{"compound": "amorphous InGaZnO4 of low density (5.53 g/cm³)", "system": "O atom (bonded to 2 Ga and 1 Zn; 2.50 Å from the defect) at interstitial H (charge +1; as a hydroxyl; nearest metals In at 2.5 Å, Zn at 2.6 Å, Zn at 2.8 Å, Ga at 2.9 Å and Zn at 3.2 Å)", "method": "DFT (r2SCAN)", "remark": "such values missed their lab check; a learned potential made the glass", "nuclear quadrupole coupling constant C_Q of ¹⁷O [MHz]": 4.75, "asymmetry ηQ of the quadrupole coupling tensor": 0.29}